Calculations on an O atom (bonded to 2 In, 1 Ga and 1 Zn; 2.82 Å from the defect) at interstitial H (charge -1; as a hydroxyl; nearest metals Ga at 2.3 Å, Zn at 2.5 Å, In at 2.6 Å, In at 2.8 Å and Zn at 2.8 Å) in amorphous indium gallium zinc oxide with an atomic ratio of In:Ga:Zn = 3:1:2 with HSE06 on r²SCAN geometries (remark: such values missed their lab check; a learned potential made the glass; it may ionize in a larger cell; metals trap two of the electrons, and in HSE06 such forms are almost never as stable as charge +1) yield an electric quadrupole coupling constant C_Q of the O-17 nucleus of -1.16 MHz.
With DFT (r2SCAN), we obtain for a vacancy–H defect pair (Vac_O–Hᵢ) in zircon-type ZrSiO₄ (charge -3, C1 symmetry, atom: the defect's H, with 1 Si, 2 Zr and 1 O as neighbours) a largest wavenumber from the one-atom partial Hessian (rest of the lattice frozen) of 1646 cm-1, an Einstein-oscillator wavenumber ν̃_E for one atom vibrating along its second-stiffest axis in an otherwise rigid lattice of 1219 cm-1 and an Einstein wavenumber along the softest principal axis (all other atoms fixed) of 680 cm-1.
With rev-vdW-DF2, we obtain for atomic Cl adsorbate on Si-terminated PtSi(011), indexed with b < a < c, with a preadsorbed F density of 10.1 per nm² (1.58 nm² cell) (remark: the surface itself rearranges; the layer rearranges into a higher form than its reference, and a lower one may exist; an adsorbed state may be short-lived; the layer has a lower arrangement that the search missed; may include a further rebuilding of the surface) a shortest Cl–Si bond length between adsorbate and surface of 2.05 Å.
With hybrid DFT (HSE06), we obtain for a regular Si-Si bond with added H and OH near the interface of SiO2 on Si(001) (0.2 Å into the amorphous SiO2 from interface 2) (remark: one site in one model; a lower structure may be missing; its depth differs with its charge; not checked against measurements) a binding energy (positive if bound) relative to a free H atom and a free OH radical (charge 0 before and after) of 5.30 eV, a binding energy (positive if bound) relative to a free H atom and a free OH radical (Fermi level at the VBM of Si) of 5.30 eV, a binding energy (positive if bound) relative to a free H atom and a free OH radical (Fermi level at mid-gap of Si) of 5.30 eV and a binding energy (positive if bound) relative to a free H atom and a free OH radical (Fermi level at the CBM of Si) of 5.30 eV.
Calculations on an O atom (neighbours Ga at 1.84 Å (which has 4 O), Ga at 1.85 Å (4 O), Ga at 1.92 Å (5 O); 3.8 Å from the defect) at interstitial H (charge -1; as H on metal; nearest metals Ga at 1.6 Å, Ga at 2.6 Å, Ga at 2.7 Å, Ga at 2.8 Å and Zn at 2.9 Å) in amorphous gallium zinc oxide with an atomic Ga:Zn ratio of 5:1 with LAK ΔSCF on r²SCAN geometries (remark: not checked against measurements; a learned potential made the glass; usually not the lowest form at this charge; without the cell's charged background, about 0.2 eV higher per unit of positive charge) yield a core-electron binding energy shift ΔCEBE of O 1s from the O mean in the defect-free film of 0.81 eV.
With r²SCAN+rVV10, we obtain for an F atom (bonded to Hf of the surface) of reacted TaF5 (split into F4Ta (on Hf and O) and F (on Hf)) on bare monoclinic HfO2(-111) (coverage 0.76 per nm²) (remark: other products may be lower) an interatomic distance of the F-Hf bond (adsorbate to substrate) of 1.91 Å and a height along the surface normal, measured from the adsorbate-free slab's topmost heavy atom of 0.7 Å.
Calculations on a bilayer of BiTeCl (Te-Bi-Cl from the bottom) in AbC CbA stacking (sites lettered from the bottom, anions in capitals) with DFT-LDA (remark: not checked against measurements) yield a ΔE vs. AbC AcB stacking of 72.55 meV per unit cell, an interlayer spacing d (between the facing atomic planes) of 3.689 Å and a dipole potential step (upper vacuum relative to lower vacuum) of -1744.7 mV.
Calculations on a N–Y defect pair (N_O–Y_Zr) in monoclinic zirconium(IV) oxide [P2₁/c] (in its lowest form at each charge) with DD-r²SCAN (remark: not checked against measurements) yield a relaxation volume for q = +3, EF at the VBM of 12.8 Å³ and a relaxation volume in charge state +3 with the Fermi level at the conduction band minimum of 13.8 Å³.